Computed values

Calculations on KCuHfF7 (space group Cmcm) with r2SCAN yield a cohesion energy calculated with SO coupling of 4.94 eV/atom.